Calculated properties

ScPd2Zn3 (No. 191) by vdW-DF-C09 => formation energy -0.58 eV/atom